r²SCAN ΔSCF gives a Ga atom (neighbours O at 1.78, 1.84, 1.87 and 1.90 Å; nearest metal In at 2.98 Å; 2.31 Å from the defect) at interstitial H (charge +1; as a hydroxyl; nearest metals Ga at 2.3 Å, Zn at 2.6 Å, Zn at 2.8 Å, Ga at 3.3 Å and In at 3.5 Å) in low-density amorphous InGaZnO4 (5.24 g/cm³) (remark: not checked against measurements; a learned potential made the glass; without the cell's charged background, about 0.2 eV higher per unit of positive charge) an E_B(Ga 2p) − ⟨E_B(Ga 2p, defect-free film)⟩ of 0.49 eV.